Calculated properties

Crystal  Space group  Case  Theory  Remark  Result
CH₃C(CH₃)O on the (111) surface of platinum  -  -  optB88-vdW//rev-vdW-DF2  the same calculation in rev-vdW-DF2 missed its lab check on binding energies  harmonic free energy of adsorption at 10 Pa (200 °C) 0.53 eV; harmonic free energy of adsorption at 10 Pa (300 °C) 0.78 eV; harmonic free energy of adsorption at 10 Pa (400 °C) 1.03 eV
β-Ga2O3  C2/m  vacancy of Ga next to interstitial H, on the Ga site with 4 O neighbours at a mean 1.84 Å, net spin 1 μB at charge -1 and 0 μB at charge -2, in a metastable form at charge -2  DFT-HSE06  such energies were too low in their lab check  vertical emission energy if radiative (electron capture at charge -1) 0.68 eV; vertical photoionization energy (electron release from charge -2) 3.22 eV